Computed values

N on O's site near the interface of amorphous HfO2 on amorphous In2O3 (0.6 Å into the amorphous In2O3 from interface 1) was studied in HISS (remark: one site in one model; a metastable level in HSE06; the glass itself may hold the carrier; includes a wider rearrangement of the stack; a lower state of another sort isn't counted; the same calculation in HSE06 missed its lab check), where its transition level above valence band of amorphous In2O3 (+5/+4) equals 2.60 eV.